With DFT-LDA, we obtain for the (110) surface of Sr3Zn2Sn4 (space group C2/m) (8.7 Å film) a near-Fermi-level density of states (DOS, window half-width ≈ 0.2 eV) of 0.478 states/eV per atom.